Within HSE06 ΔSCF on r²SCAN geometries, a Ga monovacancy in zinc-blende AsGa in F-43m, cubic (charge -3, atom: As with 3 Ga at 2.42 Å, 2.2 Å from the defect) (remark: such values missed their lab check; one k-point can split like atoms by about 0.3 eV) is found to have an As 3d core-level shift relative to the perfect crystal of -1.34 eV.